Sm4Si2O7S3 (I4_1/amd)
functional: r2SCAN meta-GGA
maximum phonon frequency: 1044 1/cm
highest LO phonon frequency at Γ: 1044 1/cm
DOS-weighted average phonon frequency ω_av: 362 1/cm
Debye temperature from the mean phonon frequency: 694 K
largest frequency gap in the phonon band structure: 161 1/cm
zero-point energy correction: 67.3 meV atom⁻¹

CoB2O4 (C2/c)
functional: r²SCAN+U
maximum phonon frequency: 1225 1/cm
highest LO phonon frequency at Γ: 1221 1/cm
DOS-weighted average phonon frequency ω_av: 603 1/cm
Debye temperature from the mean phonon frequency: 1157 K
largest frequency gap in the phonon band structure: 0 1/cm
zero-point energy correction: 112.1 meV atom⁻¹

Mg7FeSi4O16 (P-1)
functional: r²SCAN+U
maximum phonon frequency: 1058 1/cm
highest LO phonon frequency at Γ: 1058 1/cm
DOS-weighted average phonon frequency ω_av: 460 1/cm
Debye temperature from the mean phonon frequency: 883 K
largest frequency gap in the phonon band structure: 189 1/cm
zero-point energy correction: 85.6 meV atom⁻¹

Sr2AgSbO6 (P2_1/c)
functional: r2SCAN meta-GGA
maximum phonon frequency: 734 1/cm
highest LO phonon frequency at Γ: 713 1/cm
DOS-weighted average phonon frequency ω_av: 318 1/cm
Debye temperature from the mean phonon frequency: 610 K
largest frequency gap in the phonon band structure: 57 1/cm
zero-point energy correction: 59.2 meV atom⁻¹

Ba4Nb3O12 (P6_3mc)
functional: r2SCAN meta-GGA
remark: has imaginary modes; may be too low, without LO-TO splitting
maximum phonon frequency: 821 1/cm

cadmium disulfate (CdS2O7) (P2_1/c)
functional: r2SCAN meta-GGA
maximum phonon frequency: 1341 1/cm
highest LO phonon frequency at Γ: 1341 1/cm
DOS-weighted average phonon frequency ω_av: 505 1/cm
Debye temperature from the mean phonon frequency: 970 K
largest frequency gap in the phonon band structure: 217 1/cm
zero-point energy correction: 94.0 meV atom⁻¹

Al6(BO3)5F3 (P63/m)
functional: r2SCAN meta-GGA
maximum phonon frequency: 1464 1/cm
DOS-weighted average phonon frequency ω_av: 591 1/cm
Debye temperature from the mean phonon frequency: 1135 K
largest frequency gap in the phonon band structure: 160 1/cm
zero-point energy correction: 110.0 meV atom⁻¹
specific heat capacity at constant volume c_V (T = 298 K): 0.808 kJ/(kg K)

lead formate (C2H2O4Pb) (P2_12_12_1)
functional: r²SCAN+rVV10
maximum phonon frequency: 3033 1/cm
DOS-weighted average phonon frequency ω_av: 768 1/cm
Debye temperature from the mean phonon frequency: 1474 K
largest frequency gap in the phonon band structure: 1300 1/cm
zero-point energy correction: 142.9 meV atom⁻¹
specific heat capacity at constant volume c_V (T = 298 K): 0.433 kJ/(kg K)

Ba2BiScO6 (Fm-3m)
functional: r2SCAN meta-GGA
maximum phonon frequency: 713 1/cm
DOS-weighted average phonon frequency ω_av: 276 1/cm
Debye temperature from the mean phonon frequency: 530 K
largest frequency gap in the phonon band structure: 109 1/cm
zero-point energy correction: 51.4 meV atom⁻¹
specific heat capacity at constant volume c_V (T = 298 K): 0.335 kJ/(kg K)

molybdomenite (lead selenite)
functional: r²SCAN+rVV10
maximum phonon frequency: 812 1/cm
highest LO phonon frequency at Γ: 811 1/cm
DOS-weighted average phonon frequency ω_av: 294 1/cm
Debye temperature from the mean phonon frequency: 564 K
largest frequency gap in the phonon band structure: 169 1/cm
zero-point energy correction: 54.7 meV atom⁻¹

K2LiAlP2 (Ibam)
functional: r2SCAN meta-GGA
maximum phonon frequency: 436 1/cm
highest LO phonon frequency at Γ: 435 1/cm
DOS-weighted average phonon frequency ω_av: 219 1/cm
Debye temperature from the mean phonon frequency: 420 K
largest frequency gap in the phonon band structure: 0 1/cm
zero-point energy correction: 40.7 meV atom⁻¹

β-NaFeO2-type lithium gallium selenide
functional: r2SCAN meta-GGA
maximum phonon frequency: 368 1/cm
highest LO phonon frequency at Γ: 368 1/cm
DOS-weighted average phonon frequency ω_av: 195 1/cm
Debye temperature from the mean phonon frequency: 375 K
largest frequency gap in the phonon band structure: 47 1/cm
zero-point energy correction: 36.3 meV atom⁻¹

Zn2GeO4 (P4122)
functional: r2SCAN meta-GGA
maximum phonon frequency: 722 1/cm
DOS-weighted average phonon frequency ω_av: 368 1/cm
Debye temperature from the mean phonon frequency: 705 K
largest frequency gap in the phonon band structure: 12 1/cm
zero-point energy correction: 68.4 meV atom⁻¹
specific heat capacity at constant volume c_V (T = 298 K): 0.493 kJ/(kg K)

Ba2CuTeO6 (I4/mmm)
functional: r2SCAN meta-GGA
maximum phonon frequency: 696 1/cm
DOS-weighted average phonon frequency ω_av: 293 1/cm
Debye temperature from the mean phonon frequency: 563 K
largest frequency gap in the phonon band structure: 41 1/cm
zero-point energy correction: 54.5 meV atom⁻¹
specific heat capacity at constant volume c_V (T = 298 K): 0.365 kJ/(kg K)

cubic Laves phase HfCo2
functional: r2SCAN meta-GGA
maximum phonon frequency: 343 1/cm
DOS-weighted average phonon frequency ω_av: 180 1/cm
Debye temperature from the mean phonon frequency: 346 K
largest frequency gap in the phonon band structure: 0 1/cm
zero-point energy correction: 33.5 meV atom⁻¹
specific heat capacity at constant volume c_V (T = 298 K): 0.235 kJ/(kg K)
lab value: Debye temperature 368 K (from elastic constants)

BaZnCr2O8 (R-3)
functional: r2SCAN meta-GGA
maximum phonon frequency: 992 1/cm
highest LO phonon frequency at Γ: 988 1/cm
DOS-weighted average phonon frequency ω_av: 389 1/cm
Debye temperature from the mean phonon frequency: 746 K
largest frequency gap in the phonon band structure: 427 1/cm
zero-point energy correction: 72.3 meV atom⁻¹

CaZn2Si2O7·H2O (Aea2)
functional: r2SCAN meta-GGA
maximum phonon frequency: 3499 1/cm
highest LO phonon frequency at Γ: 3499 1/cm
DOS-weighted average phonon frequency ω_av: 600 1/cm
Debye temperature from the mean phonon frequency: 1152 K
largest frequency gap in the phonon band structure: 1762 1/cm
zero-point energy correction: 111.6 meV atom⁻¹

YScF6 (Fm-3m)
functional: r2SCAN meta-GGA
maximum phonon frequency: 631 1/cm
highest LO phonon frequency at Γ: 626 1/cm
DOS-weighted average phonon frequency ω_av: 253 1/cm
Debye temperature from the mean phonon frequency: 485 K
largest frequency gap in the phonon band structure: 86 1/cm
zero-point energy correction: 47.0 meV atom⁻¹

Ho(OH)3 (P63/m)
functional: r2SCAN meta-GGA
maximum phonon frequency: 3803 1/cm
highest LO phonon frequency at Γ: 3803 1/cm
DOS-weighted average phonon frequency ω_av: 886 1/cm
Debye temperature from the mean phonon frequency: 1700 K
largest frequency gap in the phonon band structure: 2935 1/cm
zero-point energy correction: 164.8 meV atom⁻¹

rock-salt silver chloride (Fm-3m)
functional: r2SCAN meta-GGA
maximum phonon frequency: 196 1/cm
highest LO phonon frequency at Γ: 180 1/cm
DOS-weighted average phonon frequency ω_av: 99 1/cm
Debye temperature from the mean phonon frequency: 189 K
largest frequency gap in the phonon band structure: 0 1/cm
zero-point energy correction: 18.3 meV atom⁻¹
lab value: zone-centre LO phonon 189 cm⁻¹, Debye temperature 180 K

TlSbH2Cl8 (P-1)
functional: r²SCAN+rVV10
maximum phonon frequency: 2687 1/cm
highest LO phonon frequency at Γ: 2687 1/cm
DOS-weighted average phonon frequency ω_av: 308 1/cm
Debye temperature from the mean phonon frequency: 591 K
largest frequency gap in the phonon band structure: 2217 1/cm
zero-point energy correction: 57.3 meV atom⁻¹

NaBa3BiO6 (R-3c)
functional: r2SCAN meta-GGA
maximum phonon frequency: 562 1/cm
DOS-weighted average phonon frequency ω_av: 240 1/cm
Debye temperature from the mean phonon frequency: 460 K
largest frequency gap in the phonon band structure: 32 1/cm
zero-point energy correction: 44.6 meV atom⁻¹
specific heat capacity at constant volume c_V (T = 298 K): 0.324 kJ/(kg K)

CoTeSe2 (P2_1/m)
functional: r²SCAN+rVV10
maximum phonon frequency: 269 1/cm
DOS-weighted average phonon frequency ω_av: 150 1/cm
Debye temperature from the mean phonon frequency: 288 K
largest frequency gap in the phonon band structure: 18 1/cm
zero-point energy correction: 27.9 meV atom⁻¹
specific heat capacity at constant volume c_V (T = 298 K): 0.275 kJ/(kg K)

thorium titanate (ThTi2O6) (C2/c)
functional: r2SCAN meta-GGA
maximum phonon frequency: 814 1/cm
highest LO phonon frequency at Γ: 814 1/cm
DOS-weighted average phonon frequency ω_av: 364 1/cm
Debye temperature from the mean phonon frequency: 699 K
largest frequency gap in the phonon band structure: 21 1/cm
zero-point energy correction: 67.7 meV atom⁻¹